TaH(NH3)Cp2 adsorbed on N-terminated ε-TaN(10-11) was studied in rev-vdW-DF2 (remark: an adsorbate's ring lies on the surface, and has nearly left its metal), where its d_min(Ta–N), adsorbate Ta to surface N equals 2.08 angstrom, its shortest Ta(adsorbate)–Ta(surface) bond length equals 2.77 angstrom, its d_min(C–Ta), adsorbate C to surface Ta equals 2.30 angstrom, its d_min(H–Ta), adsorbate H to surface Ta equals 1.95 angstrom, its length of the longest C-C bond within the adsorbed species equals 1.52 angstrom and its r_max(Ta–C), adsorbate-internal bonds equals 2.47 angstrom.